Calculated properties

## ZnGaPS (space group Pmn2₁, #31)
r2SCAN results
ion-clamped dielectric constant (r²SCAN): 7.13

## Zn3Se2S (space group P3m1)
r2SCAN results
ion-clamped dielectric constant (r²SCAN): 6.07

## Rb₂TiO₃ (rubidium metatitanate) (space group Cmcm, #63)
r2SCAN results
ion-clamped dielectric constant (r²SCAN): 2.77

## Li8Ba3Ca3Si4N12 (space group C2/m)
r2SCAN results
ion-clamped dielectric constant (r²SCAN): 5.00

## antiferroelectric orthorhombic lead hafnate
r2SCAN results
ion-clamped dielectric constant (r²SCAN): 5.54

## rhombohedral tricalcium silicate (space group R3m, #160)
r2SCAN results
ion-clamped dielectric constant (r²SCAN): 3.04

## LiCuTe (space group F-43m, #216)
r2SCAN results
ion-clamped dielectric constant (r²SCAN): 9.47

## CeTh₇O₁₆ (space group C2/m, #12)
r2SCAN results
ion-clamped dielectric constant (r²SCAN): 4.82

## Ac₂MgHfTe₆ (space group P2₁/c, #14)
r2SCAN results
ion-clamped dielectric constant (r²SCAN): 10.13

## Zn₃BN₃ (space group P6₃/m, #176)
r2SCAN results
ion-clamped dielectric constant (r²SCAN): 5.01

## Cu₂MgSiTe₃S (space group Cm, #8)
r2SCAN results
ion-clamped dielectric constant (r²SCAN): 8.49

## NaCuO (space group I4/mmm, #139)
r2SCAN results
ion-clamped dielectric constant (r²SCAN): 4.35

## AlBO₃ (aluminum orthoborate) (space group C2/c, #15)
r2SCAN results
ion-clamped dielectric constant (r²SCAN): 3.08

## K₂BiInS₄ (space group P2/c, #13)
r2SCAN results
ion-clamped dielectric constant (r²SCAN): 5.96

## Tl₂CS₃ (thallium(I) trithiocarbonate) (space group C2/c, #15)
r2SCAN results
ion-clamped dielectric constant (r²SCAN): 7.17

## Ga₅Al₃GeO₁₄ (space group Cm, #8)
r2SCAN results
ion-clamped dielectric constant (r²SCAN): 3.41

## La₃InSe₆ (space group Cmc2₁, #36)
r2SCAN results
ion-clamped dielectric constant (r²SCAN): 6.69

## Li2MoO4 (space group Fd-3m)
r2SCAN results
ion-clamped dielectric constant (r²SCAN): 3.31

## Ac₂AgPO₂ (space group P6₃/mmc, #194)
r2SCAN results
ion-clamped dielectric constant (r²SCAN): 7.38

## LaBiAl₂O₆ (space group Cmc2₁, #36)
r2SCAN results
ion-clamped dielectric constant (r²SCAN): 4.96

## LiAlO2 (space group P41212)
r2SCAN results
ion-clamped dielectric constant (r²SCAN): 2.61

## GaSnF₇ (space group P2₁, #4)
r2SCAN results
ion-clamped dielectric constant (r²SCAN): 2.36

## CaMgAlPN₄ (space group P3₁, #144)
r2SCAN results
ion-clamped dielectric constant (r²SCAN): 4.35

## SiN (silicon mononitride) (space group Pbca, #61)
r2SCAN results
ion-clamped dielectric constant (r²SCAN): 4.91